Ca3MgAsSe2Cl (Immm, No. 71) by PBE0 → shear modulus (Hill average) 31.07 GPa, Young's modulus (Hill average) 76.54 GPa, highest zone-centre vibration of the computed cell 236.7 cm⁻¹, energy of mixing from Ca4AsSe2Cl and Mg4AsSe2Cl in the I4/mmm structure 34.10 meV/atom, Poisson's ratio (Hill average) 0.232, longitudinal speed of sound in a polycrystal 5.079 km/s
Mo2Pd5Ir (Amm2, No. 38) by LDA (VWN) → density of states within about 0.2 eV of the Fermi level 0.801 states/eV per atom
ordered SiS0.5Se1.5 (Cm, No. 8) by HSE06+D3 → calculated band gap 3.21 eV
InAlZn2 (P4/mmm), on the lattice of InAlSn2 by DFT-r2SCAN → density of states within about 0.2 eV of the Fermi level 0.423 states/eV per atom, mean Fermi velocity 11.16 10⁵ m/s, Drude plasma energy (mean over directions) 9.386 eV, Drude plasma energy (in the basal plane) 9.974 eV, Drude plasma energy (along c) 8.082 eV, resistivity times mean free path, ρλ (mean over directions) 7.611 10⁻¹⁶ Ω m²